DFT results

compound	space group	system	functional	remark	electron effective mass [m_e]
tetragonal ZrO₂	-	-	DFT-PBE	-	0.81
SnGe5N8	F-43m	+0.8% uniaxial strain along [001]	DFT-PBE	-	0.14
ordered Si₀.₅Ge₀.₅	Pmm2	+1.5% biaxial strain parallel to (001)	DFT (LDA)	doubtful: the gap is so narrow that the bands may be inverted	0.25
GeSn₂N₄	Pm	P = 6 GPa	DFT-PBE	-	0.18
TaNbSe₅	Pmm2	-	DFT-PBE	doubtful: it relaxed to a cell whose proportions differ from the given one's by over 8%	0.67
Ga₂AsCl	Pmn2₁	+2% biaxial strain parallel to (001), zero out-of-plane strain	DFT-PBEsol	doubtful	0.22
Mg₅Zn₂O₇	C2/m	+3% biaxial strain parallel to (100)	DFT-PBE	-	0.28
ordered CdSe₀.₈Te₀.₂	I4̄m2	-	DFT-PBE	-	0.05
2H-WS₂	P6₃/mmc	-	optB88-vdW	-	0.58
CSi₃O₈	C2	-	DFT-PBEsol	-	0.52
ZrGeO₄	I4̄m2	-	DFT (LDA)	-	0.60
Mo2SSe3	Pmn21	-0.8% biaxial strain in the (001) plane	GFN1-xTB (tight binding)	doubtful: it relaxed to a cell whose proportions differ from the given one's by over 8%	1.09
h-BN	-	+1.8% shear, axes [11̄00] and [112̄0]	MS2	-	0.55
α-LiH₂N	-	P = 4 GPa	DFT-PBEsol	-	0.56
WMoTeSe₃	P1	-	rVV10	doubtful: it relaxed to a cell whose proportions differ from the given one's by over 8%	0.58
LaTaO4	P-4m2	-	DFT-PBEsol	doubtful	0.84
SnPtS4	P2/m	-	LDA (VWN)	-	0.43
Sr₆GaP₅	P6₃/mcm	-	DFT-PBEsol	-	0.32
Hf₃GeO₈	Pmmm	-	DFT-r2SCAN	-	0.37
MgZn4S3Se2	R3m	+2.4% uniaxial strain along [1-100]	AM05	-	0.15
AlBN₂	P3m1	-	PBEsol+D3(BJ)	-	0.47
KLaZr₂O₆	Fm3̄m	-	DFT-PBEsol	doubtful	2.12
CdBiO₂Cl	P2₁/m	under uniaxial strain of +1% in the [001] direction	PBE+D3(BJ)	-	0.67
Ag2In2GeS6	Cc	+3.38% shear strain between [010] and [001]	r2SCAN+rVV10	-	0.23
GeSc2Te4	R-3m	-	LDA (VWN)	-	1.15
cubic perovskite PbSnO3	Pm-3m	-	r2SCAN+SOC	-	0.28
Y₂O₃	P2₁/m	-0.75% biaxial strain parallel to (010)	DFT (LDA)	-	0.95
BaSrTi₂O₆	Pm	-1.6% biaxial strain parallel to (100)	vdW-DF-cx	-	0.57
WMoS2Te2	-	sheet, +1.2% biaxial strain in its plane	DFT-PBEsol	-	0.45
ordered Cd₀.₂Zn₀.₈O	I4̄m2	constrained to the MgZn₄O₅ lattice	DFT-PBEsol	-	0.07
CdZn3O4	Amm2	+1% biaxial strain in the (001) plane	DFT-PBE	doubtful: the gap is so narrow that the bands may be inverted	0.06
AuCl	-	two-dimensional structure, biaxially strained in plane by -0.5%	SCAN	doubtful: the differences between the cells may be largely numerical noise or rounding	3.00